First-principles data

BaSn2Bi (P4/mmm, #123)
functional: r2SCAN+rVV10
width of the photon-energy range with indefinite permittivity: 0.00 eV
chroma C*: 4
CIELAB lightness: 90
a*: -1
b*: 4
lowest plasma energy ħω_p over all polarisations: 6.02 eV

PtSi2 (Pnnm, #58)
functional: DFT (r2SCAN)
width of the photon-energy range with indefinite permittivity: 0.00 eV
chroma C*: 7
CIELAB lightness: 69
a*: 0.00
b*: -7
lowest plasma energy ħω_p over all polarisations: 3.37 eV

Li3Nb4VO12 (P1)
functional: DFT (r2SCAN)
width of the photon-energy range with indefinite permittivity: 0.00 eV
chroma C*: 10
CIELAB lightness: 42
a*: 10
b*: 0.0
lowest plasma energy ħω_p over all polarisations: 0.92 eV

Ta2Nb2AuC3 (P63/mmc)
functional: DFT (r2SCAN)
width of the photon-energy range with indefinite permittivity: 0.00 eV
chroma C*: 4
CIELAB lightness: 80
a*: 1
b*: 4
lowest plasma energy ħω_p over all polarisations: 2.43 eV